Simulation summary

Within HSE06, ordered Ga0.25Al0.75P0.5Sb0.5 (Cm) is found to have a formation energy of -0.40 eV/atom.
Within HSE06, Br4Cs2ITl3 (Cm) is found to have a calculated band gap of 3.68 eV.
Within DD-RSH-CAM, hafnium tin sulfide (HfSnS4) (P-3m1) is found to have a calculated widest gap near the Fermi level of 2.084 eV and a calculated gap between filled and empty levels of 2.084 eV.
HgMg4PbSe4Te2 (Cm) was studied in LDA, where its hole mass (harmonic mean over directions) equals 0.900 m_e.
Within r²SCAN, the (001) surface of Hf-Pt-Au compound Hf2PtAu (P2_1/m) (slab thickness = 12.6 Å) is found to have a surface energy of 1.74 J/m2.
Within r2SCAN+rVV10, a neutral F interstitial in MnO2 (Fd-3m) (24-atom cell, O-rich) (remark: not the ground state) is found to have a formation energy of 1.87 eV.
Within rev-vdW-DF2, Sn at the Al position (SnAl) in Lu-Ir-Al compound LuIrAl (P-62m) (with 16.7% tin) is found to have a density of states within about 0.4 eV of the Fermi level of 0.602 states/eV per atom.
Within LDA, Te at the Cl position (TeCl) in Ag2ClF2 (Fddd) (substituted fraction x = 1/6) is found to have a density of states within about 0.4 eV of the Fermi level of 0.515 states/eV per atom.